* ZnTe(110) with a Pt overlayer: r2SCAN with HSE06 band edges (remark: this method failed a lab check: a barrier's change between two contacts on one III–V crystal; this method failed a lab check: a barrier's change between two nitrides or other such compounds on Si or Ge) Schottky barrier height for electrons 1.33 eV, Schottky barrier height for holes 0.63 eV
* Ge(100) with an Ag<sub>3</sub>Sb overlayer: r2SCAN with HSE06 band edges (remark: this method failed its lab check) Schottky barrier height for electrons 0.62 eV, Schottky barrier height for holes 0.03 eV
* Er<sub>3</sub>Si<sub>5</sub>(11-21)/Si(001) interface with N substituted for Si, 1.69×10¹⁴/cm²: DFT-HSE06 (remark: another sort of site lies lower; a lone dopant may differ; an idealized interface; the same calculation in r2SCAN failed its lab check) Φ<sub>Bn</sub> 0.73 eV, barrier height for hole injection from the contact 0.42 eV
* GaAs(100) with a Pt<sub>3</sub>Ga overlayer: r2SCAN with HSE06 band edges (remark: this method failed its lab check) Schottky barrier height for electrons 0.87 eV, Schottky barrier height for holes 0.35 eV